We ran r²SCAN on CuCo5 [Cmmm] (+1.5% (100) biaxial strain) and found that its volume is 11 Å³ per atom. When Fe3Ge2 [R-3m] (spins up-up-down) is calculated with GGA-PBEsol (remark: doubtful), the net moment is 0.0 μB per atom. Measurements on Fe1.5Ge (alloy, Ni2In type, P63/mmc) find a saturation moment per atom of 0.84 μB.